Computed values

Within VASP (PBEsol), the 4H polytype of SiC containing 10^20.7 Al dopant atoms/cm³ after 2200 °C growth in a 10^−3 bar hydrogen ambient with anion share 1 followed by annealing at 1250 °C (remark: hydrogen from H2 or its compound with the anion, whichever gives it the lower chemical potential) is found to have a log10 p (cm^-3) of 20.70, an EA − EV of 0.160 eV and a supersaturation expressed as a chemical potential difference of -0.00406 eV.